Compound, Space group, Case, Theory, Remark, Result
amorphous In-Zn oxide (In:Zn = 5:1), -, "O atom (bonded to 4 In; 3.28 Å from the defect) at an O vacancy (charge +2; the missing O was bonded to 3 In and 1 Zn; nearest metals In at 2.2 Å, In at 2.3 Å, Zn at 2.7 Å, In at 2.7 Å and In at 3.4 Å)", r²SCAN, such values missed their lab check; a learned potential made the glass, ¹⁷O C_Q -2.25 MHz; electric-field-gradient (EFG) asymmetry η 0.76
Al, Fm-3m, "randomly distributed Ta_Al substitutional defects, concentration of 2.9 per 100 host sites, no thermal vibrations, isotropic average", r2SCAN + Kubo-Greenwood on PBEsol geometries, -, residual electrical resistivity 17.6 micro-ohm cm; residual resistivity per unit defect concentration 6.1 μΩ cm per % of sites
GaAs (F-43m) with 6.25% of the Ga atoms replaced by Zr (1.4×10²¹ cm⁻³), -, "neutral dopants in a periodic supercell, undoped r2SCAN lattice parameters, without SOC", HSE06 on r2SCAN geometries, not checked against measurements, "calculated centroid of the majority-spin Zr d-derived in-gap level, measured from the valence band maximum 1.54 eV; calculated lower band edge of the majority-channel Zr d gap level with respect to the VBM 1.41 eV; calculated maximum energy of the majority-spin Zr d-derived gap states above the VBM 1.70 eV; filling fraction of the majority-spin Zr d state in the bandgap 49 %; localization on Zr of the majority-spin Zr d level in the gap 67 %"
SiH3CH3* → CH3* + SiH3* step on Si-terminated NiSi2(111) already holding 5.2 CH2CHCH2* per nm², -, slab cell with a surface area of 1.15 nm², harmonic transition-state theory on r2SCAN+rVV10//rev-vdW-DF2, "the same calculation in rev-vdW-DF2 missed its lab check on clean surfaces' barriers; the layer has a lower arrangement that the search missed; the barrier may be too high, as the path starts above the reactants' lowest state; the layer rearranges into a higher form than its reference, and a lower one may exist; the search may have missed a lower arrangement of the layer", "log10 of the probability of reaction per impinging gas molecule at 300 °C, provided the layer does not block it -30.1"
monoclinic ZrO2, P21/c, "Ga on Zr's site next to N on O's site, charge +3, spin 1/2, on the O site with 3 Zr at a mean 2.09 Å, about C1 symmetry, nucleus: Zr with 7 O at 2.07 to 2.31 Å, 3.26 Å from the atom with the most spin", PBEsol on HSE06 geometries, -, e²qQ/h (⁹¹Zr) -44.9 MHz; spin-up minus spin-down electron count in the atom's Voronoi cell 0.015 electrons
alpha-quartz SiO2, -, "S-F pair (S_O–F_i), charge +1, C1 symmetry, atom: the defect's S, with 1 F and 2 Si as neighbours", r²SCAN, -, largest wavenumber from the one-atom partial Hessian (rest of the lattice frozen) 482 cm-1; Einstein wavenumber along the intermediate principal axis (all other atoms fixed) 401 cm-1; lowest principal Einstein frequency of the atom with the rest of the lattice held fixed 299 cm-1
gas-phase formation of Al(CH3CH2O)(CH3)2 and HCl from Al(CH3)2Cl and CH3CH2OH by protonolysis, -, -, collision-limit rate theory on CCSD(T)//ωB97X-D3(BJ), "the same calculation in ωB97M-V missed its lab check on rates; no saddle was found, and the real rate may be far lower", upper bound on log10 k_HPL at 100 °C (k in cm³/molecule/s) -13.9; upper bound on log10 k_HPL at 200 °C (k in cm³/molecule/s) -13.2; upper bound on log10 k_HPL at 300 °C (k in cm³/molecule/s) -12.7; upper bound on log10 k_HPL at 400 °C (k in cm³/molecule/s) -12.3
"aqueous conversion of [Mo(C2H3O2)(OH)3(H2O)2] (distorted octahedral, triplet, ligand bound by 1 carboxyl O) to [MoO(C2H3O2)(OH)(H2O)3] (octahedral, singlet, ligand bound by 1 carboxyl O)", -, "balanced by liquid water; ligand, in any protonation state: acetate", r2SCAN-D4/SMD//B3LYP-D4 with no outer waters, not checked against measurements, ΔG° at 25 °C 50.3 kJ/mol
incoming Zn atom adsorbed on Rh(111) with 15.9 Zn per nm² already on the surface, -, slab cell with a surface area of 1.57 nm², r2SCAN+rVV10//rev-vdW-DF2, the same calculation in rev-vdW-DF2 missed its lab check on clean surfaces; the slab's lower magnetic state isn't used; the clean surface's cell may differ in width, shift in adsorption energy vs. the clean surface (positive if weaker) 1.37 eV
non-crystalline Y2O3, -, "one N2 molecule, energetically preferred site in one glass model, centered 1.04 Å from the nearest atom of the unperturbed network, closest approach N–Y at 2.46 Å", r2SCAN on r2SCAN+rVV10 geometries, not checked against measurements; a learned potential made the glass; bonds of the glass change, "gas insertion energy E_ins (w.r.t. the free gas, negative for binding) 0.64 eV"
F-Si(100)(2×1) with one Si-F bond on each dimer atom, -, "one impact of a neutral 5 eV F atom, normal incidence, impact parameter 1.31 Å to Si (2.5 Å below the top) and 0.63 Å to another Si (3.9 Å below the top), slab at 0 K, depths below the host's highest atom, negative above it", r2SCAN molecular dynamics, "one trajectory, not a mean", projectile depth position (t = 1.2 fs) -3.48 angstrom; projectile depth position (t = 9.9 fs) -2.85 angstrom; projectile depth position (t = 18.5 fs) -2.22 angstrom; projectile depth position (t = 27 fs) -1.59 angstrom; projectile depth position (t = 35.4 fs) -0.96 angstrom; projectile depth position (t = 43.3 fs) -0.32 angstrom
C on Te's site beside a vacancy of Te across the layer in free-standing monolayer 2H-MoTe2, -, -, HSE, "a lower bound, as the guest's own compounds aren't counted; not checked against measurements", "formation energy of the neutral defect under Mo-rich conditions, with C from graphite 2.83 eV; formation energy of the neutral defect under Te-rich conditions, with C from graphite 3.83 eV"
Ru_Co substitutional defect at the Σ9 (221)/[1-10] symmetric tilt GB in fluorite CoSi2, -, solute concentration per unit boundary area: 0.79 nm⁻², GGA-PBEsol, not checked against measurements, "segregation energy relative to the equivalent site in bulk CoSi2 (negative if bound), most stable site -0.78 eV"
gaseous IrFCl, -, name: chlorofluoroiridium, binary-encounter-Bethe (BEB) theory on G0W0 levels//ωB97X-D3(BJ), not checked against measurements, "electron-impact ionization rate constant (Maxwellian EEDF, T_e = 2 eV) 1.8e-16 m³/s; electron-impact ionization rate constant (Maxwellian EEDF, T_e = 3 eV) 1.7e-15 m³/s; electron-impact ionization rate constant (Maxwellian EEDF, T_e = 5 eV) 1.2e-14 m³/s; electron-impact ionization rate constant (Maxwellian EEDF, T_e = 10 eV) 6.6e-14 m³/s"
H loss from SiH2Cl2* to give SiHCl2* and H* on the Si-terminated (110) facet of Mo3Si already carrying 7.4 Br adatoms per nm², -, slab cell with a surface area of 1.35 nm², RPBE//rev-vdW-DF2, "the saddle has no imaginary mode on a rigid slab; the layer rearranges into a higher form than its reference, and a lower one may exist; it binds differently on the clean surface", "transition-state energy relative to that on the clean surface, both referenced to the gas phase 2.99 eV"
C, Fd-3m, "Ge-N pair (Ge_C–N_C), charge +1, atom: Ge with 3 C at 1.76 Å and 1 N at 1.79 Å, part of the defect", r2SCAN ΔSCF, such values missed their lab check; one k-point can split like atoms by about 0.3 eV, Ge 2p core-level binding energy shift relative to substitutional Ge on the C site in charge state 0 1.75 eV; initial-state contribution to the Ge 2p core-level shift relative to substitutional Ge on the C site in charge state 0 1.63 eV; final-state component of the Ge 2p CLS (vs. Ge_C with q = 0) 0.12 eV
cadmium-doped GaAlAs2 (P-4m2) with [Cd_Al] = 1.4×10²¹ cm⁻³ (12.5% of that sublattice), -, "long-range-ordered alloy, regularly spaced neutral dopants, constrained to the pristine r2SCAN cell, no SO coupling", r²SCAN, not checked against measurements, penetration of the Fermi level into the valence band 0.236 eV; distance of the Fermi level below the bottom of the conduction band 1.563 eV
Si2N2O, Cmc21, "substitutional Mn on the Si site, charge -1, spin 2, about C1 symmetry, nucleus: N with 2 Si at 1.67 Å and 1 Mn at 1.96 Å, 1.96 Å from the atom with the most spin", HSE, -, isotropic hyperfine parameter A_iso of ¹⁴N 3.66 MHz; ¹⁴N anisotropic hyperfine constant b (A∥ = a + 2b) 0.54 MHz; ¹⁴N nuclear quadrupole coupling constant -1.45 MHz; EFG asymmetry (V_xx − V_yy)/V_zz 0.52; spin-up minus spin-down electron count in the atom's Voronoi cell 0.074 electrons; spin-up minus spin-down s occupation in the atom's PAW sphere 0.005 electrons
A-type La2O3, -, "O-O pair (O_i–O_i), charge state -2, at the O site with 6 La neighbors at 2.73 Å", r²SCAN, -, average partial charge from Bader analysis of 2 lanthanum atoms 3.1 Å away from the defect center 2.08 e; Bader effective charge of an individual O atom at a distance of 3.1 Å from the defect center -0.77 e; Bader effective charge of an individual La atom at a distance of 3.4 Å from the defect center 2.08 e; average partial charge from Bader analysis of 2 lanthanum atoms 3.9 Å away from the defect center 2.08 e; Bader effective charge of an individual O atom at a distance of 4.1 Å from the defect center -1.35 e; Bader effective charge of an individual La atom at a distance of 4.1 Å from the defect center 2.08 e
bare (010) surface of β-Ga2O3, -, "etch step *GaF + HF(g) → *GaF-F + H (on 1 O), where F is shared with Ga (HF splitting its H-F bond; once the site has reacted with 1 HF), A_cell = 1.37 nm²", HSE06-D3(BJ)//r2SCAN+rVV10, "not checked against measurements; a surface atom is also pulled from its site; the surface is metastable, as it has a lower form", product energy minus the sum of the isolated reactant energies -1.10 eV
single Rh adatom at a close-packed step on the Nb(110) surface, -, -, transition-state theory on RPBE with PBEsol's prefactor, the same calculation in r2SCAN+rVV10 missed its lab check on barriers; the slab's magnetism may be an artefact, terrace diffusion hop rate per path at 25 °C 63000 s⁻¹; terrace diffusion hop rate per path at 100 °C 1.9e+06 s⁻¹; terrace diffusion hop rate per path at 250 °C 9.5e+07 s⁻¹; terrace diffusion hop rate per path at 400 °C 8.2e+08 s⁻¹
the gas-phase dissociative electron attachment e⁻ + SbH2(NHtBu) → SbH(NHtBu)⁻ + H, -, -, B2GP-PLYP-D3(BJ)//ωB97X-D3(BJ), not checked against measurements, thermodynamic energy threshold E_thr at 0 K 1.52 eV
gaseous HfH(NMe2)3, -, name: tris(dimethylamido)hydridohafnium, binary-encounter-Bethe (BEB) theory on Hartree-Fock orbitals with an ωB97M-V threshold, not checked against measurements, total ionisation cross section σ_ion for 10 eV electrons 0.838 Å²; total ionisation cross section σ_ion for 12 eV electrons 2.10 Å²; total ionisation cross section σ_ion for 15 eV electrons 4.60 Å²
Zr substituting for one N atom 2.1 Å below the (100) surface of TiN, -, Zr displaced from the lattice site after relaxation, rev-vdW-DF2, "metastable, as a structure with a displaced host atom lies over 1 eV lower", height of the zirconium atom over the uppermost atoms of the pristine surface -2.73 angstrom; off-site relaxation distance of zirconium 1.10 angstrom; shortest d(Zr–N) 2.11 angstrom; shortest d(Zr–Ti) 2.22 angstrom; atoms-in-molecules (AIM) charge of zirconium 0.63 e; maximum host-atom displacement 1.02 angstrom